Simulation summary

ZnSiN2 in I-42d; GLLB-SC; electron effective mass 0.33 m_e
Fr₂NbSeCl₅ in I4mm; HSE06 hybrid DFT; electron effective mass 2.45 m_e